{"formula": "bare Co(0001)", "case": "surface Co atom (bonded to 9 Co, and to I and Hf of the adsorbate; level with the adsorbate-free surface's top heavy atom; one of 2 alike) beside intact adsorbed HfI4, coverage 1.19 per nm²", "xc": "r²SCAN+rVV10", "shortest bond length Co-Co [Å]": 2.42, "longest bond length Co-Co [Å]": 2.48, "bond length Co-I (to the adsorbate) [Å]": 2.67, "bond length Co-Hf (to the adsorbate) [Å]": 2.74}